Computed values

crystal; space group; system; theory; remark; result
hydrogen loss from adsorbed SiHI (SiHI* → SiI* + H*) on the Si/Ti-terminated C54-TiSi2(131) slab with bulk axes a < b < c; -; -; rev-vdW-DF2; "not checked against measurements; the surface itself rearranges"; reaction energy E_rxn, non-interacting separate adsorbates 0.64 eV
wurtzite GaN alloyed with B at 4.17% of the cation sites; -; fully relaxed, single Ga46B2N48 SQS; r2SCAN; the same calculation in HSE06 missed its lab check; theoretical bandgap (counting any defect levels) 2.5 eV
an isolated pair of neutral Ne and Pd atoms; -; lowest electronic state found, relative to the separate atoms; scalar-relativistic CCSD(T); not checked against measurements; "interaction energy at a separation of 2 Å 0.714 eV; interaction energy at a separation of 2.2 Å 0.315 eV; interaction energy at a separation of 2.4 Å 0.143 eV; interaction energy at a separation of 2.6 Å 0.064 eV"
aluminum (110) surface, bare before adsorption, with 17.8 × 10¹⁴ F atoms/cm² adsorbed; -; removal of one surface atom as AlF3(g), surface unit cell of 0.90 nm²; rev-vdW-DF2//r²SCAN+rVV10; "not checked against measurements; a rebuilt layer, which a real surface needn't reach; an upper bound"; lowest removal energy found among the sites, with any ligands supplied by the surface 3.58 eV
polar orthorhombic (Pca2_1) HfO2, Al on 12.5% of cation sites, Ge on 6.25% of cation sites, compensating O vacancies on 3.12% of O sites; -; fully relaxed, single Hf26Al4Ge2O62 SQS; r²SCAN+rVV10; the polar phase is strongly distorted; "effective coordination number of Al 5.3; mean bond length of aluminum atoms 1.918 angstrom; effective coordination number of Hf 6.3; mean bond length of hafnium atoms 2.110 angstrom; effective coordination number of Ge 4.4; mean bond length of germanium atoms 1.816 angstrom"
an isolated pair of neutral Al and Kr atoms; -; lowest electronic state found; scalar-relativistic r²SCAN; -; "energy separation of the two lowest-lying electronic configurations found at an internuclear distance of 3 Å 0.60 eV; energy separation of the two lowest-lying electronic configurations found at an internuclear distance of 3.25 Å 0.37 eV"
indium(III) phosphide; F-43m; ordered alloy formed by replacing 1 out of every 4 In atoms with Ga, neutral In3GaP4 supercell, space group P-43m, (111)[11-2] shear, all other stress components relaxed; HSE06 on r²SCAN geometries; on a coarse k-mesh that may miss the band edges; energy gap E_g at the strain where the r2SCAN stress is largest (top of the filled states to bottom of the empty states, vanishing if the solute adds free electrons or holes) 0.40 eV
α-quartz SiO2(0001) surface with a geminal silanol density of 9.7 nm⁻²; -; ordered monolayer of the aminosilane C12H29NSi (O-H* + R-SiMe2(NMe2) → O-SiMe2R* + HNMe2, R = octyl), coverage 1.95 molecules nm⁻², 2 per surface cell; BEEF-vdW on rev-vdW-DF2 geometries; "this kind of calculation missed its lab check; such changes were mostly too negative"; surface-dipole contribution to the work function change on coating (vacuum-level step, no band bending) -0.90 eV
monoclinic zirconium oxide; -; Hg incorporated on the Zr sublattice (Hg(Zr)), charge -2, atom: O with 2 Zr at 1.97 to 2.08 Å and 1 Hg at 2.22 Å, 2.2 Å from the defect; r2SCAN; -; "QTAIM atomic charge of O in the ground state -1.22 e; Bader charge difference Δq of O (defective minus pristine crystal) 0.08 e"
isolated neutral Se–Tl atom pair; -; lowest-lying state found, classical elastic scattering, repulsive part of the interaction, vs. relative kinetic energy; scalar-relativistic LDA; not checked against measurements; "transport cross-section σ_tr at E = 100 eV 4.99 Å²; transport cross-section σ_tr at E = 300 eV 3.27 Å²; transport cross-section σ_tr at E = 1000 eV 1.88 Å²; transport cross-section σ_tr at E = 3000 eV 1.03 Å²"
NiAl; Pm-3m; F trapped at a vacancy of Al, F next to 2 Al, one Ni atom moved from its own site to a site of Al; RPBE on rescaled r²SCAN geometries; "not checked against measurements; the lone vacancy reconstructs, with one Ni atom moved from its own site to a site of Al"; "binding energy of interstitial fluorine to the vacancy excluding ZPE (positive for attraction) 1.89 eV; F–vacancy binding energy (relative to interstitial F, positive for attraction, with r2SCAN ZPE correction) 1.91 eV"
β-Si3N4 (0001) with surface densities of 6.0 nm⁻² for NH2 and 6.0 nm⁻² for NH; -; "O atom (in O2; bonded to O) of reacted O3 (split into O2 (on Si) and H2NO (with NH2 from the slab, with no bond to the surface)), surface coverage 0.67 nm⁻²"; r²SCAN ΔSCF on r²SCAN+rVV10 geometries; "not checked against measurements; other products may be lower"; initial-state part of the O 1s shift (relative to O bonded to 2 O in gaseous O3) -7.87 eV
the gas-phase dissociative electron attachment e⁻ + InCl(OEt) → In(OEt) + Cl⁻; -; -; B2GP-PLYP-D3(BJ)//ωB97X-D3(BJ); not checked against measurements; thermodynamic energy threshold E_thr at 0 K -1.57 eV
an isolated pair of neutral Sc and Rh atoms; -; lowest electronic state found, relative to the separate atoms; scalar-relativistic MP2; not checked against measurements; "interaction energy at a separation of 0.3 Å 6529.0 eV; interaction energy at a separation of 0.35 Å 4381.3 eV; interaction energy at a separation of 0.4 Å 3053.4 eV; interaction energy at a separation of 0.45 Å 2198.5 eV; interaction energy at a separation of 0.5 Å 1621.5 eV; interaction energy at a separation of 0.6 Å 930.4 eV"
gaseous IrMe2; -; name: dimethyliridium; r²SCAN-D4//ωB97X-D3(BJ); "not checked against measurements; a ground state's spin is unsure"; "EA_ad 1.00 eV; vertical detachment energy (VDE) of the anion 0.94 eV"
the aqueous cleavage of the Si-O bond of SiF3-OSi(OH)F2 (a cluster model of SiO2) by HF with H3O⁺; -; 3 further explicit waters, etchant at 1 mol/L, its parts already together, associative path; ωB97M-V/SMD//B3LYP-D4; this method missed its lab check; "ΔG_RC relative to isolated reactants (T = 25 °C) 26.2 kJ mol⁻¹; relative Gibbs energy of TS1 (Si-F formation, 25 °C, separated reactants taken as zero) 40.4 kJ mol⁻¹; Gibbs free energy of the first intermediate (adduct) relative to the separated reactants at 25 °C 14.3 kJ mol⁻¹; relative free energy of TS2 at 25 °C (Si-O bond formation, separated reactants taken as zero) 30.5 kJ mol⁻¹; free energy of intermediate 2 (an adduct) with respect to the isolated reactants at 25 °C 20.3 kJ mol⁻¹; relative free energy ΔG of the adduct INT3 at 25 °C with the separated reactants as reference 24.5 kJ mol⁻¹"